With SG4, we obtain for AgBr3INa3 [Pm-3m] a ν (Hill average) of 0.302, a polycrystalline longitudinal elastic wave velocity vl of 3.045 km/s, a vt (polycrystal) of 1.623 km/s and a Debye temperature from elastic constants of 180.6 K.

With HSE, we obtain for Be5Cu [F-43m] a ν (Hill average) of 0.097, a polycrystalline longitudinal elastic wave velocity vl of 9.525 km/s, a vt (polycrystal) of 6.363 km/s and a Debye temperature from elastic constants of 1014 K.

Calculations on GdLuCo2Si2 [Imma] with r²SCAN yield a ν (Hill average) of 0.213, a polycrystalline longitudinal elastic wave velocity vl of 4.885 km/s, a vt (polycrystal) of 2.949 km/s and a Debye temperature from elastic constants of 378.3 K.

With GGA-PBEsol, we obtain for TiCrSe2 [P-31m] (remark: doubtful) a ν (Hill average) of 0.228, a polycrystalline longitudinal elastic wave velocity vl of 4.670 km/s, a vt (polycrystal) of 2.772 km/s and a Debye temperature from elastic constants of 357.1 K.

Calculations on A15 IrMo3 with GGA-PBEsol yield a ν (Hill average) of 0.328, a polycrystalline longitudinal elastic wave velocity vl of 5.932 km/s, a vt (polycrystal) of 3.000 km/s and a Debye temperature from elastic constants of 405.6 K. Experimentally, it has a Debye temperature of 452 K (A15).

Calculations on Au6SnSb [Fm-3m] with GGA-PBEsol yield a ν (Hill average) of 0.478, a polycrystalline longitudinal elastic wave velocity vl of 2.965 km/s, a vt (polycrystal) of 0.611 km/s and a Debye temperature from elastic constants of 78.34 K.

With HSE, we obtain for AlMnRuW [F-43m] a ν (Hill average) of 0.252, a polycrystalline longitudinal elastic wave velocity vl of 6.566 km/s, a vt (polycrystal) of 3.783 km/s and a Debye temperature from elastic constants of 528.7 K.

Calculations on In5MgO8 [F-43m] with MACE-MPA-0 (machine-learned potential) yield a ν (Hill average) of 0.310, a polycrystalline longitudinal elastic wave velocity vl of 5.206 km/s, a vt (polycrystal) of 2.734 km/s and a Debye temperature from elastic constants of 379.0 K.

With GGA-PBEsol, we obtain for Rb3KH4 [Pm-3m] a ν (Hill average) of 0.205, a polycrystalline longitudinal elastic wave velocity vl of 3.211 km/s, a vt (polycrystal) of 1.957 km/s and a Debye temperature from elastic constants of 219.7 K.

With GGA-PBEsol, we obtain for Cu3Rh [Pmmm] a ν (Hill average) of 0.364, a polycrystalline longitudinal elastic wave velocity vl of 5.153 km/s, a vt (polycrystal) of 2.379 km/s and a Debye temperature from elastic constants of 348.6 K.

Calculations on Au3Ru [Cmmm] with GGA-PBEsol yield a ν (Hill average) of 0.373, a polycrystalline longitudinal elastic wave velocity vl of 3.980 km/s, a vt (polycrystal) of 1.789 km/s and a Debye temperature from elastic constants of 237.9 K.

With LDA, we obtain for OSc3Sn [Pm-3m] a ν (Hill average) of 0.336, a polycrystalline longitudinal elastic wave velocity vl of 5.694 km/s, a vt (polycrystal) of 2.829 km/s and a Debye temperature from elastic constants of 371.4 K.

With r²SCAN, we obtain for AlO6Sr2Zr [Fm-3m] a ν (Hill average) of 0.266, a polycrystalline longitudinal elastic wave velocity vl of 7.474 km/s, a vt (polycrystal) of 4.219 km/s and a Debye temperature from elastic constants of 602.2 K.

Calculations on antifluorite Na2S [Fm-3m] with GGA-PBEsol yield a ν (Hill average) of 0.243, a polycrystalline longitudinal elastic wave velocity vl of 5.360 km/s, a vt (polycrystal) of 3.123 km/s and a Debye temperature from elastic constants of 362.9 K.

Calculations on MoPt2W [Pmm2] with GGA-PBEsol yield a ν (Hill average) of 0.282, a polycrystalline longitudinal elastic wave velocity vl of 5.350 km/s, a vt (polycrystal) of 2.946 km/s and a Debye temperature from elastic constants of 396.6 K.

Calculations on CaYSi2 [Amm2] with GGA-PBEsol yield a ν (Hill average) of 0.210, a polycrystalline longitudinal elastic wave velocity vl of 6.469 km/s, a vt (polycrystal) of 3.920 km/s and a Debye temperature from elastic constants of 461.6 K.

With GGA-PBEsol, we obtain for Au3Ge [Pm-3m] a ν (Hill average) of 0.469, a polycrystalline longitudinal elastic wave velocity vl of 3.060 km/s, a vt (polycrystal) of 0.742 km/s and a Debye temperature from elastic constants of 97.59 K.

With GGA-PBEsol, we obtain for KSbF6 [Fm-3m] a ν (Hill average) of 0.347.

With HSE, we obtain for NO3Sc4 [Pm-3m] a ν (Hill average) of 0.220, a polycrystalline longitudinal elastic wave velocity vl of 9.202 km/s, a vt (polycrystal) of 5.511 km/s and a Debye temperature from elastic constants of 817.5 K.

With GGA-PBEsol, we obtain for B2 CuPd a ν (Hill average) of 0.370.

Calculations on MnCo7 [P4/mmm] with GGA-PBEsol yield a ν (Hill average) of 0.264, a polycrystalline longitudinal elastic wave velocity vl of 6.198 km/s, a vt (polycrystal) of 3.510 km/s and a Debye temperature from elastic constants of 532.2 K.

With HSE03, we obtain for In4LaY [F-43m] a ν (Hill average) of 0.288, a polycrystalline longitudinal elastic wave velocity vl of 3.741 km/s, a vt (polycrystal) of 2.042 km/s and a Debye temperature from elastic constants of 227.8 K.

Calculations on Ba3GeS5 [P-43m] with MACE-MPA-0 (machine-learned potential) yield a ν (Hill average) of 0.359, a polycrystalline longitudinal elastic wave velocity vl of 3.963 km/s, a vt (polycrystal) of 1.858 km/s and a Debye temperature from elastic constants of 194.9 K.

With GGA-PBEsol, we obtain for CdCu2Mg [Fm-3m] a ν (Hill average) of 0.339.

Calculations on Cr7Ge [Pm-3] with GGA-PBEsol yield a ν (Hill average) of 0.305, a polycrystalline longitudinal elastic wave velocity vl of 7.276 km/s, a vt (polycrystal) of 3.857 km/s and a Debye temperature from elastic constants of 568.6 K.

Calculations on F6NaTa [Fm-3m] with GGA-PBEsol yield a ν (Hill average) of 0.318.

With GGA-PBEsol, we obtain for AlGaRu [Pmmm] a ν (Hill average) of 0.278, a polycrystalline longitudinal elastic wave velocity vl of 6.072 km/s, a vt (polycrystal) of 3.366 km/s and a Debye temperature from elastic constants of 438.4 K.

With GGA-PBEsol, we obtain for TaW2Ti [C2/m] a ν (Hill average) of 0.358, a polycrystalline longitudinal elastic wave velocity vl of 4.661 km/s, a vt (polycrystal) of 2.191 km/s and a Debye temperature from elastic constants of 290.8 K.

Calculations on Sr4Ga6O12Te [I-43m] with LC-ωPBE yield a ν (Hill average) of 0.367, a polycrystalline longitudinal elastic wave velocity vl of 5.354 km/s, a vt (polycrystal) of 2.456 km/s and a Debye temperature from elastic constants of 307.6 K.

With r²SCAN, we obtain for VRhGe [F-43m] a ν (Hill average) of 0.342, a polycrystalline longitudinal elastic wave velocity vl of 5.906 km/s, a vt (polycrystal) of 2.893 km/s and a Debye temperature from elastic constants of 384.6 K.

Calculations on Pt6SbSn [Fm-3m] with GGA-PBEsol yield a ν (Hill average) of 0.394, a polycrystalline longitudinal elastic wave velocity vl of 4.009 km/s, a vt (polycrystal) of 1.674 km/s and a Debye temperature from elastic constants of 222.7 K.

Calculations on PdPbF6 [R-3] with GGA-PBEsol (remark: doubtful: two programs disagree under PBEsol) yield a ν (Hill average) of 0.085.